DFT results

crystal	symmetry	case	method	remark	magnetic moment [μB per atom]	expt.
TaWTi2	F-43m	-	GGA-PBEsol	doubtful	0.1	-
NbCo2Al intermetallic	P4/mmm, #123	with the lattice vectors of NbRu2Al	GGA-PBEsol	-	0.5	unstrained NbCo2Al (Fm-3m): saturation moment per atom 0.338 μB (at 4.2 or 5 K)